Simulation summary

r2SCAN+rVV10 predicts that rhombohedral La<sub>8</sub>As<sub>3</sub>Te<sub>4</sub>Se (R-3m) has a bulk modulus of 66 GPa. DFT-r2SCAN predicts that tetragonal Pd<sub>12</sub>Mn<sub>3</sub>Ti (P4/mmm) has a bulk modulus of 169 GPa. DFT-r2SCAN predicts that tetragonal MnLaGe<sub>3</sub> (I4mm) has a bulk modulus of 72 GPa. DFT-r2SCAN gives rhombohedral Ga<sub>2</sub>Zn<sub>15</sub>Y<sub>2</sub> (R-3m) a bulk modulus of 93 GPa. DFT-r2SCAN gives Hf2Co2In (Immm) a bulk modulus of 141 GPa. DFT-r2SCAN gives hexagonal SnInAg<sub>6</sub> (P-6m2) a bulk modulus of 90 GPa. DFT-r2SCAN predicts that orthorhombic CuNi<sub>2</sub>Mg<sub>3</sub> (Cmmm) has a bulk modulus of 90 GPa. DFT-r2SCAN predicts that orthorhombic ordered SrGe<sub>0.75</sub>Si<sub>0.25</sub> (Pmm2) has a bulk modulus of 43 GPa.